Simulation summary

HSE06+D3 run on C2N2 (space group #61), -1% (001) biaxial strain finished: longest N–neighbour distance in the first coordination sphere = 1.153 Å